Simulation summary

| compound | space group | functional | result |
|---|---|---|---|
| FrVTeO6 | Imma | r²SCAN | calculated least direct gap 1.95 eV; calculated band gap with spin-orbit coupling 1.93 eV; calculated least direct gap with spin-orbit coupling 1.95 eV |
| Ti2WPd | #123 | r²SCAN | field gradient Vzz (Ti) 3.38 ×10²¹ V/m²; field gradient's asymmetry (Ti) 0.86; quadrupole coupling size (Ti) 20.2 MHz; highest NQR line (Ti) 3.98 MHz; field gradient Vzz (W) -24.9 ×10²¹ V/m²; field gradient's asymmetry (W) 0.00 |
| Sb2S6O21 | #2 | r2SCAN+rVV10 | elastic constant (C24) 6.5 GPa; elastic constant (C25) -1.6 GPa; elastic constant (C26) -2.8 GPa; elastic constant (C34) 3.6 GPa; elastic constant (C35) -1.7 GPa; elastic constant (C36) -2.5 GPa |
| Sr2SiSe2S2 | #11 | r2SCAN+rVV10 shifted to the HSE06 gap | onset of direct absorption at 1 per μm 3.93 eV; calculated onset above band gap 0.70 eV; onset of direct absorption at 10 per μm 4.30 eV; direct absorption at 589 nm 0.00 per μm; efficiency of an ideal solar cell 0.5 μm thick by direct absorption 0.4 % |
| GdSbBr6 | #5 | r2SCAN+rVV10 | field gradient Vzz (Gd) 2.37 ×10²¹ V/m²; field gradient's asymmetry (Gd) 0.20; quadrupole coupling size (Gd) 72.9 MHz; highest NQR line (Gd) 36.7 MHz; field gradient Vzz (Sb) -0.44 ×10²¹ V/m²; field gradient's asymmetry (Sb) 0.46 |
| Pr5Bi3 | P63/mcm | r2SCAN+rVV10 | states at the Fermi level per eV per atom of its element (Pr 5d) 1.20; states at the Fermi level per eV per atom of its element (Bi 6s) 0.006; states at the Fermi level per eV per atom of its element (Bi 6p) 0.085 |
| Ta2NbIr3 | Imma | r²SCAN | elastic constant (C44) 147 GPa; elastic constant (C55) 132 GPa; elastic constant (C66) 127 GPa |
| Ti2Ni3Ir3 | #47 | r²SCAN | volume 12.9 Å³ per atom |
| CoPtGe4 | #166 | r²SCAN | field gradient Vzz (Co) -0.79 ×10²¹ V/m²; field gradient's asymmetry (Co) 0.00; quadrupole coupling size (Co) 8.04 MHz; highest NQR line (Co) 1.72 MHz |
| NbNi8 | #139 | r²SCAN | permittivity at 633 nm (ε1) -9.3; permittivity at 633 nm (ε2) 34 |
| La2HfO5 | #15 | r²SCAN | volume 15.2 Å³ per atom |
| Cu5MnF12 | C2/m | r2SCAN+U | energy above hull 9 meV/atom; density 4.78 g/cm³ |